DFT results

Calculations on tetragonal Rh5Pd (101) in P4/mmm, No. 123 (film thickness 10.4 Å) with HSE yield a calculated bandgap energy of 0.00 eV.